Calculated properties

orthorhombic CaMg₅In₂ (Immm) was studied in DFT (r2SCAN), where its In 5s electron count per atom (filled states) equals 1.6, its barycentre of the filled part of the In 5s band referenced to the Fermi energy equals -5.73 eV, its In 5p electron count per atom (filled states) equals 3.6 and its barycentre of the filled part of the In 5p band referenced to the Fermi energy equals -2.27 eV. Within r2SCAN+rVV10, C9H6N2S (P-1) is found to have a S 3p electron count per atom (filled states) of 3.8 and a DOS-weighted average of E − E_VBM over occupied S 3p states of -3.36 eV. Within r2SCAN+rVV10, C8H10N4O2 (P-1) is found to have a C 2p electron count per atom (filled states) of 2.8, a DOS-weighted average of E − E_VBM over occupied C 2p states of -5.23 eV, a H 1s electron count per atom (filled states) of 0.7, a DOS-weighted average of E − E_VBM over occupied H 1s states of -5.75 eV, an O 2p electron count per atom (filled states) of 4.4 and a DOS-weighted average of E − E_VBM over occupied O 2p states of -3.79 eV. hexagonal Ba₃Sr₃Bi₂N₂ (P6₃/mmc) was studied in r2SCAN+rVV10, where its N 2p electron count per atom (filled states) equals 4.8 and its DOS-weighted average of E − E_VBM over occupied N 2p states equals -1.23 eV. tetragonal NiRuRhPt (I4̄m2) was studied in DFT (r2SCAN), where its Pt 5d electron count per atom (filled states) equals 8.8 and its barycentre of the filled part of the Pt 5d band referenced to the Fermi energy equals -4.21 eV. IrSi3As2 (P1) was studied in DFT (r2SCAN), where its Ir 5d electron count per atom (filled states) equals 8.1, its DOS-weighted average of E − E_VBM over occupied Ir 5d states equals -3.11 eV, its Si 3p electron count per atom (filled states) equals 2.6, its DOS-weighted average of E − E_VBM over occupied Si 3p states equals -3.74 eV, its As 4s electron count per atom (filled states) equals 1.5 and its DOS-weighted average of E − E_VBM over occupied As 4s states equals -11.10 eV. triclinic C₁₄H₁₄Cl₂FeN₃O₃ (P1̄) was studied in r2SCAN+rVV10, where its N 2p electron count per atom (filled states) equals 3.6, its DOS-weighted average of E − E_VBM over occupied N 2p states equals -4.48 eV, its H 1s electron count per atom (filled states) equals 0.7, its DOS-weighted average of E − E_VBM over occupied H 1s states equals -5.54 eV, its Fe 3d electron count per atom (filled states) equals 5.8 and its DOS-weighted average of E − E_VBM over occupied Fe 3d states equals -4.07 eV. Within DFT (r2SCAN), tetragonal Y₂Rh₅B₂Sb (P4/mbm) is found to have a Sb 5s electron count per atom (filled states) of 1.5, a barycentre of the filled part of the Sb 5s band referenced to the Fermi energy of -10.80 eV, a Sb 5p electron count per atom (filled states) of 3.3 and a barycentre of the filled part of the Sb 5p band referenced to the Fermi energy of -4.68 eV.